amorphous HfO2 with 6.7 OH per nm², reaction O-H* + Y(MeCp)3 → O-Y(MeCp)2* + MeCpH (Y(MeCp)3 = tris(methylcyclopentadienyl)yttrium) at a full inhibitor layer of butanethiol (bound by BuSH + OH* → C4H9S* + H2O; 3.3 per nm²), less one molecule per cell,, 1.19 nm² cell
functional: rev-vdW-DF2//r2SCAN+rVV10
remark: not checked against measurements; one patch of a glass that a learned potential made; the separated products may be too high
reaction energy (from the separated reactants to the separated products): -0.13 eV

pristine (100) surface of TiN, reaction MoO2Br2 → MoO2Br* + Br* at a full inhibitor layer of acetylacetone (enol) (bound by Hacac → C5H7O2* + ½ H2; 3.4 per nm²), less one molecule per cell,, lateral cell area 1.78 nm², under 10 Pa of gas
functional: transition-state theory on r2SCAN+rVV10
remark: not checked against measurements; from a constrained structure, not a true saddle; the top may be a constrained point on the way into the layer; with estimated vibrations
log10 of the reverse rate constant in s⁻¹ (400 °C): -13.7

amorphous SiO2 with 4.1 OH per nm², SiH2I2 adsorbed on a full inhibitor layer of (dimethylamino)trimethylsilane (bound by SiMe3(NMe2) + H* → SiC3H9* + C2H7N; 2.8 per nm²), less one molecule per cell,, 1.45 nm² cell
functional: rev-vdW-DF2//r2SCAN+rVV10
remark: not checked against measurements; one patch of a glass that a learned potential made; the slab has a lower form
molecular adsorption energy (negative if bound): -0.48 eV